| Compound | Space group | Case | Theory | Remark | Result |
|---|---|---|---|---|---|
| Ag3 P1 Se4 | Pmn2₁ | - | DFT-r2SCAN | - | cell length a 7.958 Å; lattice parameter b 7.343 Å; lattice parameter c 6.675 Å |
| Hf₄CuGaC₂ (hafnium copper gallium carbide) | P6̄m2 | neutral hafnium monovacancy (site 1 of 2), supercell of 32 atoms | DFT-r2SCAN | - | average outward relaxation of the first-neighbor shell around the defect 0.145 Å; largest atomic shift in the host crystal 0.309 Å |
| Mg₂CuGaSe₄ (magnesium copper gallium selenide) | I4̄2m | - | DFT-HSE06 | - | cell length a 5.809 Å; lattice parameter c 11.51 Å |
| intermetallic FePt₂ | I4/mmm | (001) surface plane, film 11.3 angstroms in thickness | DFT-HSE06 | doubtful | E_vac − EF 5.15 eV |